First-principles data

Q: What does rev-vdW-DF2 give for MoI adsorbed on Mo(110) with an Si precoverage of 14.3 nm⁻² (A = 1.12 nm²) (remark: this method missed its lab check on clean surfaces; the surface itself rearranges; an adsorbed state may be short-lived)?
A: The formation energy referenced to solid Mo and gas-phase HI and H2 is -1.43 eV and the ΔE_ads relative to the clean surface (positive = weaker adsorption) is 0.00 eV.

Task: estimate the HSE06 result for a single N-for-O substitution in a low-density model of amorphous InGaZnO4 at 5.53 g/cm³ (O site with Ga–O = 1.85 Å and Zn–O = 1.87, 1.97 Å before defect formation, E_F = E_CBM, chemical potentials from ½N2 and ½O2) (remark: a learned potential made the glass; not checked against measurements, and a related check on crystals missed; one site in one model).
Answer: E^f (q = +1) 5.32 eV and E^f (q = -1) 4.41 eV

Q: What does rev-vdW-DF2 give for cyclo[C(CHC)CH(O)CHCCCH](ads) on Ru(10-11) (remark: this method missed its lab check)?
A: The reaction energy to form it from the gases CH4, H2O and H2 is 7.48 eV.

Q: What does RPBE//rev-vdW-DF2 give for Ir(111) with adsorbed IrH(PF3)3 (remark: the same calculation in rev-vdW-DF2 missed its lab check)?
A: The ΔE_form (ref. Ir(s), HF(g), PH3(g), H2(g)) is -5.21 eV.

Q: What does r2SCAN give for N on O's site in amorphous In-Ga oxide (In:Ga = 3:1) (at an O site originally bonded to Ga at 1.93 Å, Ga at 1.93 Å, In at 2.13 Å, Fermi level at the conduction band minimum, against ½N2 and ½O2) (remark: a learned potential made the glass; not checked against measurements, and a related check on crystals missed; one site in one model)?
A: The E^f (q = +1) is 4.41 eV and the E^f (q = -1) is 4.04 eV.

Q: What does HSE06 give for vacant O site near the junction of SiO2 with the (110) surface of Si (0.2 Å into the a-SiO2 layer from interface 1, bonded to 2 Si, E_F at E_V(Si), reference: O2 molecules) (remark: one site in one model; not checked against measurements)?
A: The defect formation energy E_f for q = +1 is 6.05 eV and the defect formation energy E_f for q = 0 is 4.43 eV.

Task: estimate the rev-vdW-DF2 result for Me-amd adsorbed on Rh(111) (Me-amd: N,N'-dimethylacetamidinate) (remark: this method missed its lab check).
Answer: reaction energy to form it from the gases CH4, NH3 and H2 2.96 eV

Task: estimate the optB88-vdW//rev-vdW-DF2 result for BO adsorbate on Al-terminated γ-TiAl (110) (remark: the same calculation in rev-vdW-DF2 missed its lab check).
Answer: reaction energy to form it from the gases BH3, H2O and H2 -2.20 eV

Q: What does r2SCAN give for neutral V_Hf in hafnium nitride (HfN) (#225) (chemical potentials bounded by the elemental phases or spontaneous vacancy formation, competing compounds not considered) (remark: not checked against measurements)?
A: The formation energy under Hf-rich conditions is 0.89 eV and the formation energy under N-rich conditions is 0.00 eV.

Task: estimate the optB88-vdW//rev-vdW-DF2 result for adsorbed Al(CH3CH(CH2)CH3)Cl on Al3Sc(111) with mixed Al/Sc termination (remark: the same calculation in rev-vdW-DF2 missed its lab check).
Answer: ΔE_form (ref. Al(s), CH4(g), HCl(g), H2(g)) -0.21 eV

Q: What does r2SCAN give for a Si vacancy near the interface of pseudomorphic Si0.5Ge0.5 on Si(001) (3.4 Å into the Si from interface 1, at a site bonded to 4 Si, Fermi level at the VBM of Si0.5Ge0.5, against Si) (remark: one site in one model; not checked against measurements)?
A: The defect formation energy E_f for q = +2 is 4.75 eV, the defect formation energy E_f for q = +1 is 4.30 eV, the defect formation energy E_f for q = 0 is 3.97 eV and the defect formation energy E_f for q = -2 is 4.14 eV.